{"compound": "3-atom Re cluster on α-SiO₂(101) (cristobalite) with a surface F density of 4.9 nm⁻²", "system": "most stable horizontal arrangement", "method": "r2SCAN+rVV10", "shortest Re-Re distance within the cluster [Å]": 2.23, "shortest distance to a surface F atom [Å]": 2.48, "net Bader charge on the cluster [e]": 0.16, "net Hirshfeld spin moment on the cluster [μB]": 3.0, "adhesion energy against the free cluster frozen in this shape (positive if bound) [eV]": 0.74}
{"compound": "3-atom rhenium cluster supported on monolayer HfS₂ in the 1T phase", "system": "most stable three-dimensional or standing geometry", "method": "r2SCAN+rVV10", "shortest Re-Re distance within the cluster [Å]": 2.26, "shortest distance to a surface S atom [Å]": 2.33, "net Bader charge on the cluster [e]": 0.98, "net Hirshfeld spin moment on the cluster [μB]": 2.0, "adhesion energy against the free cluster frozen in this shape (positive if bound) [eV]": 5.07}
{"compound": "3-atom rhenium cluster adsorbed on θ-TaN(0001) whose next N sites are all filled by NH", "system": "most stable three-dimensional or standing geometry", "method": "DFT-PBEsol", "remark": "an idealized termination", "shortest Re-Re distance within the cluster [Å]": 2.28, "shortest distance to a surface N atom [Å]": 1.97, "net Bader charge on the cluster [e]": 1.23, "net Hirshfeld spin moment on the cluster [μB]": 0.0, "adhesion energy against the free cluster frozen in this shape (positive if bound) [eV]": 7.62}